Q: What does CCSD(T)//ωB97X-D3(BJ) give for dissociative electron attachment to gas-phase Sn(SiH$_{3}$)$_{4}$ producing Sn(SiH$_{3}$)$_{3}$⁻ and SiH$_{3}$ (remark: not checked against measurements)?
A: The thermochemical threshold energy at 0 K is 0.13 eV.

Task: estimate the GGA-PBEsol result for a random distribution of S on the C sublattice of WC (tungsten monocarbide) (P-6m2) (6% of C sites, equivalent to 2.9 per 100 total lattice sites).
Answer: shortest distance from S to the nearest S 4.13 Å, shortest distance from S to the nearest C 2.80 Å, shortest distance from S to the nearest W 2.27 Å, shortest distance from C to the nearest C 2.80 Å, shortest distance from C to the nearest W 2.14 Å and shortest distance from W to the nearest W 2.75 Å

Task: estimate the scalar-relativistic ωB97M-V result for a single gas-phase pair of neutral Cu and La atoms (head-on impact, CM-frame energies, lowest electronic state obtained) (remark: not checked against measurements).
Answer: distance of closest approach (at 1 eV) 1.936 Å, distance of closest approach (at 3 eV) 1.798 Å, distance of closest approach (at 10 eV) 1.582 Å, distance of closest approach (at 30 eV) 1.352 Å, distance of closest approach (at 100 eV) 1.089 Å and distance of closest approach (at 300 eV) 0.869 Å

Q: What does HISS give for an In–vacancy defect pair (In$_{\mathrm{Hf}}$–V$_{\mathrm{O}}$) in monoclinic hafnium(IV) oxide (3-fold Hf-coordinated O site, mean distance 2.08 Å, total magnetic moment 0 μB for q = -1 and 1 μB for q = -2) (remark: such values missed their lab check)?
A: The vertical photoionization energy (electron release from charge -2) is 1.31 eV.